Simulation summary

Calculations on interstitial N in monoclinic HfO2 (space group P21/c) with r2SCAN with HSE06 band edges (remark: a lower state may be missing; the guest may have taken a host atom's site; a further charge may be stable) yield a minimum stable charge state of -3 e.